HSE06 with spin-orbit coupling gives AgAu2TaTe4 in P-42m a theoretical band gap of 1.5 eV.